DFT results

HSE06 + spin-orbit coupling predicts that hexagonal diamond silicon [P63/mmc] has an intrinsic conductivity normalised by the relaxation time τ at 600 K of 0.00076 ×10¹⁸ per Ω m s and an intrinsic conductivity normalised by the relaxation time τ at 900 K of 0.033 ×10¹⁸ per Ω m s. r2SCAN + spin-orbit coupling gives Ag2MgO4 [I41/a] (remark: The undoped crystal's own electrons and holes change the coefficient by 10 μV/K or more up to 10¹⁸ per cm³ at 900 K, and the second set's often at heavier doping and lower temperature too. Those values hang on the gap, and on giving electrons and holes the same relaxation time. r2SCAN usually makes a gap too narrow; The holes are so heavy that they may hop rather than move in bands, which the calculation assumes) an intrinsic conductivity normalised by the relaxation time τ at 900 K of 0.0038 ×10¹⁸ per Ω m s. r2SCAN + spin-orbit coupling predicts that hexagonal TlMo3Te3 [P63/m] (remark: The undoped crystal's own electrons and holes change the coefficient by 10 μV/K or more up to 10²⁰ per cm³ at 300 K, up to 10²⁰ at 600 K and up to 10²⁰ at 900 K, and the second set's often at heavier doping and lower temperature too. Those values, of which some even have their sign reversed, hang on the overlap, and on giving electrons and holes the same relaxation time. r2SCAN can close a real gap. HSE06 gives these bands no gap) has an intrinsic conductivity normalised by the relaxation time τ at room temperature of 42 ×10¹⁸ per Ω m s, an intrinsic conductivity normalised by the relaxation time τ at 600 K of 45 ×10¹⁸ per Ω m s and an intrinsic conductivity normalised by the relaxation time τ at 900 K of 46 ×10¹⁸ per Ω m s. HSE06 + spin-orbit coupling gives orthorhombic CdSnSbAs [I212121] an intrinsic conductivity normalised by the relaxation time τ at room temperature of 0.35 ×10¹⁸ per Ω m s, an intrinsic conductivity normalised by the relaxation time τ at 600 K of 0.98 ×10¹⁸ per Ω m s and an intrinsic conductivity normalised by the relaxation time τ at 900 K of 1.9 ×10¹⁸ per Ω m s.